Calculated properties

cubic Y2O3 (Ia-3, no. 206), vacancy-F pair (V(O)–F(O)), charge 0, spin 1/2, about C1 symmetry, nucleus: O with 4 Y at 2.21 to 2.29 Å, 4.4 Å from the atom with the most spin | DD-PBE0 on HSE06 geometries | isotropic ¹⁷O hyperfine coupling a: -10.3 MHz | axial ¹⁷O hyperfine coupling b (A∥ = a + 2b): -2.82 MHz | net spin on the atom (in its Voronoi cell): 0.053 electrons
amorphous InGaZnO_x (In/Ga/Zn molar ratio 2/1/3), H atom (neighbours In at 1.80 Å (which has 4 O), In at 2.27 Å (5 O); nearest O at 2.39 and 2.64 Å) at an O vacancy holding one H (charge -1; as H on metal; the missing O was bonded to 3 In and 1 Zn; nearest metals In at 2.0 Å, Zn at 2.4 Å, In at 2.4 Å, In at 2.5 Å and Zn at 2.9 Å) | HSE06 on r²SCAN geometries (remark: such values missed their lab check, which had only other elements; a learned potential made the glass; metals trap two of the electrons, and in HSE06 such forms are almost never as stable as charge +1; includes a lasting rearrangement of the glass) | quadrupole coupling C_Q of ²H: 0.047 MHz | field-gradient asymmetry η: 0.24
amorphous InGaZnO_x (In/Ga/Zn molar ratio 10/1/1), O atom (bonded to 2 In and 1 Ga; to 3 In and 1 Ga without the defect; 3.24 Å from the defect) at an O vacancy (charge 0; the missing O was bonded to 3 In; nearest metals In at 2.1 Å, In at 2.2 Å, In at 2.8 Å, In at 3.6 Å and In at 3.6 Å) | DFT-r2SCAN (remark: such values missed their lab check; a learned potential made the glass; it may ionize in a larger cell; includes a lasting rearrangement of the glass) | quadrupole coupling C_Q of ¹⁷O: 5.45 MHz | field-gradient asymmetry η: 0.12
gas-phase ligand transfer SiH2(CH3)2 + SiH4 → SiH3CH3 + SiH3CH3 | CCSD(T)//ωB97X-D3(BJ) (remark: not checked against measurements) | activation enthalpy at 298 K (from separated reactants, singlet path): 297.1 kJ/mol
SiO2 (amorphous) on Ga2O3(-201) (β phase), O atom (bonded to 1 H at 0.96 Å and 3 Ga at 1.98 to 2.14 Å; bonded to the added H; 1.3 Å into the β-Ga2O3 from the interface) at interstitial H (charge +1; 0.3 Å into the β-Ga2O3 from the interface) in a stack | r²SCAN ΔSCF on HSE06 geometries (remark: atoms' shifts narrowly missed their lab check; one small model of the interface; a lower structure may be missing) | core-level O 1s binding-energy shift (relative to the same atom without the defect): 3.18 eV
amorphous In-Ga oxide (In:Ga = 1:5), O atom (bonded to 3 Ga at 1.86 to 1.91 Å) (the lower in coupling of 2 such), defect-free, quenched sample 8 | HSE06 on r²SCAN geometries (remark: such values missed their lab check; a learned potential made the glass) | quadrupole coupling C_Q of ¹⁷O: 5.32 MHz
aqueous-phase process [GeF(H2O)2]⁺ + H2O → [GeF(OH)(H2O)2] + H⁺ | ωB97M-V/SMD//B3LYP-D4 with no outer waters and a literature proton hydration energy (remark: this method missed its lab check; the method's mean absolute error on like measurements is 4.1 log units) | pKa at 25 °C: -3.0 | standard Gibbs energy of reaction at 25 °C: -16.9 kJ/mol
α-Al2O3, Fe at an interstitial site (Fe(i)), charge state +1, 3 unpaired electrons, free-carrier scattering neglected, defect concentration 1 × 10²⁰ cm⁻³, directionally averaged | r²SCAN + T-matrix and Boltzmann transport (remark: this method missed its lab check on dopants that give free carriers; the defect's scattering is probably a little low; leaves out scattering by the defect's spin or reorientation) | lattice thermal conductivity at 300 K (free paths limited by boundaries to 20 nm): 10.5 W/(m K) | lattice thermal conductivity at 300 K (free paths limited by boundaries to 100 nm): 16.0 W/(m K) | lattice thermal conductivity at 300 K (free paths limited by boundaries to 1000 nm): 23.1 W/(m K)